Simulation summary

DFT-r2SCAN predicts that a phosphorus-on-selenium substitution in Zr5Pb3Se (No. 193) (substitution level 1/4) has a lattice parameter a of 8.701 angstrom, a unit cell dimension c of 6.113 angstrom, a mean dopant-site bond length (CN = 8) of 2.737 angstrom and a relative variation of the volume per atom of -0.403 %.